Computed values

| Compound | Case | Theory | Remark | Ga 2p3/2 binding energy (referenced to the vacuum level of the adsorbate-free surface, calibrated to one measured line) [eV] |
|---|---|---|---|---|
| bare β-Ga2O3(010) | surface Ga atom (bonded to 3 O, and to Cl of the adsorbate; 0.1 Å above the adsorbate-free surface's top heavy atom; Ga-O 1.81 to 1.91 Å, Ga-adsorbate Cl 2.22 Å) beside reacted ZrCl4 (split into Cl3Zr (on Ga and O) and Cl (on Ga)), coverage 0.73 per nm² | PBEsol ΔSCF on r2SCAN+rVV10 geometries | its lab check passed, but had no case like this; the surface is metastable, as it has a lower form; its calibration, in a metal, may not carry over; other products may be lower | 1123.57 |